Computed values

## low-density amorphous InGaZnO<sub>4</sub> (4.75 g/cm³), O atom (neighbours Ga at 1.83 Å (which has 3 O), In at 2.06 Å (6 O), In at 2.13 Å (5 O); 2.73 Å from the defect) at an O vacancy holding two H (charge 0; as two H on metals; the missing O was bonded to 1 In, 1 Ga and 1 Zn; nearest metals Ga at 2.0 Å, Zn at 2.2 Å, In at 2.2 Å, Ga at 3.0 Å and Zn at 3.7 Å)
r²SCAN ΔSCF results
remark: not checked against measurements; a learned potential made the glass
O 1s chemical shift in binding energy, referenced to the average of all O sites in the defect-free film: -0.40 eV